Simulation summary

Pt2Be3 [I4/mmm, #139] by r²SCAN+rVV10 -> highest plasma frequency of any direction 6.46 eV, difference between the highest and the lowest plasma frequency 2.30 eV
SbTe2 [P-3m1, #164] by r²SCAN+rVV10 -> highest plasma frequency of any direction 5.11 eV, mean plasma frequency within the layers 4.98 eV
Zr5Te4 [I4/m, #87] by r²SCAN+rVV10 -> highest plasma frequency of any direction 2.54 eV, difference between the highest and the lowest plasma frequency 0.12 eV
LuIrH [P4/mmm, #123] by r²SCAN+rVV10 -> highest plasma frequency of any direction 8.52 eV, difference between the highest and the lowest plasma frequency 5.49 eV
LuHf2Ru3Si3 [Ama2, #40] by r²SCAN+rVV10 -> highest plasma frequency of any direction 5.68 eV, difference between the highest and the lowest plasma frequency 4.24 eV
Tl5Te3 [I4/mcm, #140] by r²SCAN+rVV10 -> highest plasma frequency of any direction 3.05 eV, difference between the highest and the lowest plasma frequency 1.16 eV
Zr3Te4 [P6_3/m, #176] by r²SCAN+rVV10 -> highest plasma frequency of any direction 1.84 eV, ratio of the highest to the lowest plasma frequency 1.35
Lu4PbC2Sb [Pmma, #51] by r²SCAN+rVV10 -> highest plasma frequency of any direction 5.31 eV, difference between the highest and the lowest plasma frequency 3.94 eV